First-principles data

| compound | system | functional | remark | result |
|---|---|---|---|---|
| low-cristobalite SiO<sub>2</sub>(101) (single-silanol coverage: 4.9 nm⁻²) | band of the bend of OH bonded to Hf (mixed with the torsion of OH bonded to Si; one mode per cell) at the reacting site after the step O-HfCl3* + H2O → O-HfCl2(OH)* + HCl (earlier: HfCl4 binds at O-H and loses Cl as HCl), A<sub>cell</sub> = 1.6 nm² | r2SCAN+rVV10 | such values missed their lab check in r2SCAN+rVV10; the product may have lower forms | harm. freq. 636 cm⁻¹; harmonic wavenumber after deuteration (H → D) 474 cm⁻¹ |
| otherwise H-terminated Si(110) | band of the Si-H stretch of SiH3 bonded to Si (3 modes per cell) at the reacting site after the step SiH4(g) → SiH3* + H* (at two bonded surface atoms (bare Si and bare Si)), A<sub>cell</sub> = 1.3 nm² | r2SCAN+rVV10 | the product may have lower forms | harmonic vibrational frequency (intensity-weighted average) 2220 cm⁻¹; anharmonic wavenumber estimated from a Morse potential 2143 cm⁻¹; harmonic wavenumber after deuteration (H → D) 1598 cm⁻¹ |